DFT results

a-SiO2 with 4.1 surface OH sites per nm², etch step (*O)2Si(OH)2 + HCOOH(g) → (*O)Si(OCHO)(OH)2 + *OH (HCOOH breaking the Si-O back bond; once the site has reacted with 1 H2O), at the Si that starts bonded to O at 1.61, O at 1.63, O at 1.63 and O at 1.63 Å, whose 1.63 Å bond breaks, 1.45 nm² cell by HSE06-D3(BJ)//r2SCAN+rVV10 (remark: not checked against measurements; one patch of a glass that a learned potential made; one site of one small amorphous model; the surface is metastable, as it has a lower form) -> adsorption energy ΔE_ads of the unreacted species (more negative = more strongly bound) -0.87 eV, E(product) − E(separated reactants) 0.01 eV, reaction energy E_rxn of product formation at the best site located, referenced to infinitely separated reactants -0.18 eV
2×1-reconstructed silicon (001) surface passivated with chlorine, reaction GeCl2(g) + Cl* → GeCl3* (insertion in a surface bond) at a surface Si atom, 2.36 nm² cell by RPBE//r2SCAN+rVV10 (remark: not checked against measurements) -> binding energy of the reactant to the surface (negative if bound) 0.15 eV, energy of reaction from isolated reactants to product 1.04 eV